First-principles data

Calculations on orthorhombic Hf1 Ni1 Ru1 Zn1 (Pmmm) with r²SCAN yield a L* of 80, a CIELAB red-green coordinate a* of -1, a b* coordinate in CIELAB colour space of 6 and a CIELAB chroma C* of 6.

Calculations on tetragonal In1 Ir4 Sc5 (P4/mmm) with r²SCAN yield a L* of 76, a CIELAB red-green coordinate a* of 4, a b* coordinate in CIELAB colour space of 11 and a CIELAB chroma C* of 12.